- Mg₂Ni₃Zn (space group #194): r²SCAN root-mean-square Fermi velocity 3.57 10⁵ m/s, plasma frequency along a 3.66 eV, plasma frequency along b 3.66 eV, plasma frequency along c 5.06 eV
- MoO(PO₄) (space group #85): r2SCAN+U+rVV10 bulk modulus 68 GPa
- V₄C₃ (space group #65): PBEsol resistivity at 300 K 24.6 μΩ cm
- potassium tritelluride (space group #62), temperature: 600, bands: hse06, doping: 19: Boltzmann transport with scattering in proportion to the density of states (r2SCAN's bands fitted to HSE06's, with spin-orbit coupling) Seebeck coefficient with 10¹⁹ electrons per cm³ at 600 K, with scattering in proportion to the density of states -349 μV/K, Seebeck coefficient with 10¹⁹ holes per cm³ at 600 K, with scattering in proportion to the density of states 465 μV/K
- In2SnSe (space group I-42d): Boltzmann equation in r2SCAN+rVV10 share of the lattice thermal conductivity that is tunnelling between modes at 300 K by the Boltzmann equation in r2SCAN 2.82 %, mean width of the phonons, as a share of their frequency, at 300 K by the Boltzmann equation in r2SCAN 2.09 %
- huebnerite manganese tungstate, temperature: 300, mass of: Mn, mass: 183.8: Boltzmann equation in r2SCAN+U, with Mn's mass set to 183.8 (remark: without scattering by spins) mean lattice thermal conductivity at 300 K by the Boltzmann equation in r2SCAN+U, with one element's mass changed 5.28 W/(m K), lattice thermal conductivity in its best direction at 300 K by the Boltzmann equation in r2SCAN+U, with one element's mass changed 7.67 W/(m K), lattice thermal conductivity in its worst direction at 300 K by the Boltzmann equation in r2SCAN+U, with one element's mass changed 3.20 W/(m K), ratio of the best direction's lattice thermal conductivity to the worst's at 300 K by the Boltzmann equation in r2SCAN+U, with one element's mass changed 2.40, mean lattice thermal conductivity with one isotope of each element at 300 K by the Boltzmann equation in r2SCAN+U, with one element's mass changed 5.29 W/(m K), lattice thermal conductivity along a at 300 K by the Boltzmann equation in r2SCAN+U, with one element's mass changed 5.04 W/(m K)
- BaWN3 (space group P21/c): HSE06+D3 formation energy -0.65 eV/atom
- double perovskite Sr₂CdWO₆ (space group #14): HSE06 calculated least direct gap 4.76 eV, calculated band gap with spin-orbit coupling 4.56 eV
- Y4Ir7Ge6 (space group Im-3m): r2SCAN+rVV10 volume 17.0 Å³/atom
- KPrTe₂ (space group #166): r²SCAN shear modulus 17 GPa, Young's modulus 43 GPa
- Cu2GaAlTe4 (space group I-4), temperature: 600, bands: hse06, carriers: electrons, doping: 19: phonons at Γ and the response to a field (r2SCAN+rVV10) static permittivity, as AMSET was given it 11.6, polar phonon's effective energy 29 meV
- TmBCO (space group #47): PBEsol formation energy -1.92 eV/atom